Simulation summary

RPBE gives Cd4P2I3 (Pbca, no. 61) a calculated band gap of 1.36 eV.
r2SCANh gives BaMnF4 (Cmc21) a calculated band gap of 4.64 eV.